DFT results

According to HSE06 on r²SCAN geometries, a Zn atom (with a share of the trapped electrons; neighbours O at 1.98, 2.12 and 2.14 Å; nearest metal Zn at 2.57 Å; 1.67 Å from the defect) at an O vacancy (charge 0; the missing O was bonded to 1 In and 2 Zn; nearest metals Zn at 1.7 Å, Zn at 1.7 Å, In at 2.5 Å, Ga at 3.6 Å and Zn at 3.6 Å) in a-InGaZnO₄ (cooling rate 270 K/ps) (remark: such values missed their lab check; a learned potential made the glass) has a ⁶⁷Zn quadrupolar coupling constant C_Q of -23.9 MHz and an asymmetry parameter η of the electric field gradient tensor of 0.25.